Calculated properties

According to HSE06, the F-decorated V_O near the interface of SiO₂ on the polar faces of 4H-polytype SiC (depth 2.6 Å in a-SiO₂ from interface 1, on Si-face 4H-SiC (0001)) (remark: one site in one model; the passivant doesn't stay bonded at the defect; a nearby site is lower; a lower state of another sort isn't counted; this method missed its lab check) has a Fermi level above the 4H-SiC VBM at which charge states +1 and 0 have equal formation energy of 1.72 eV and a Fermi level above the 4H-SiC VBM at which charge states 0 and -1 have equal formation energy of 2.52 eV.